When the reaction cyclo[C(C(CH2)2)CH(O)CHC(C)CHCH]* → cyclo[C(C(CH)(CH2))CH(O)CHC(C)CHCH]* + H* on Ru(0001) is calculated with RPBE//rev-vdW-DF2 (remark: not checked against measurements), the surface reaction energy ΔE, each adsorbate in its own cell is 0.30 eV.
When cyclo[C(CHCH)CHCHCHCH](ads) + O(ads) → cyclo[C(CCH)CHCHCHCH](ads) + OH(ads) on Mo(110) is calculated with RPBE//rev-vdW-DF2 (remark: not checked against measurements), the surface reaction energy ΔE, each adsorbate in its own cell is 0.73 eV.